Calculations on TaNb5C6 (space group R32) (-0.5% biaxial strain in the (0001) plane) with DFT-r2SCAN yield an ε_zz (z normal to the (0001) plane) of 0.180 %. With DFT-PBEsol, we obtain for CoPdNi4 (space group C2/m) a longitudinal sound velocity v_l (polycrystalline) of 6.028 km/s, a transverse elastic wave velocity in the polycrystal of 3.201 km/s and an elastic Debye temperature θ_D of 476.2 K. With DFT (LDA), we obtain for Ag2CdPbS3Te (space group Cm) (remark: doubtful: it includes the strain energy of another functional's geometry) a formation energy of -0.2 eV per atom. With CHGNet 0.3.0 (machine-learned potential), we obtain for Ti4CoNiAl5 (space group Pm) (-1% biaxial strain in the (010) plane) a ΔE vs. the undeformed cell of 1.257 meV/atom and a mean in-plane stress σ_∥ (positive = tensile) of -1.176 GPa.